{"formula": "AgAlSiS₄", "sg": "I-4, No. 82", "case": "substitutional Ni impurity at the Al site, site fraction 1/5", "xc": "SevenNet-0 (machine-learned potential)", "substitution energy E_sub [eV]": 2.86}
{"formula": "Sc2Rh4ZnSn", "sg": "R-3m", "case": "Li substituting for Zn, 1 in 4", "xc": "GGA-PBEsol", "substitution energy E_sub [eV]": 0.78}
{"formula": "Ti₂GeN", "sg": "R-3m, No. 166", "case": "substitutional Ga impurity at the Ge site, site fraction 1/7", "xc": "r2SCAN meta-GGA", "substitution energy E_sub [eV]": -0.26}
{"formula": "SrRhZnIn", "sg": "R3m, No. 160", "case": "substitutional Pt impurity at the Rh site, site fraction 1/8", "xc": "DFT-LDA", "remark": "doubtful: it includes the strain energy of another functional's geometry", "substitution energy E_sub [eV]": -0.79}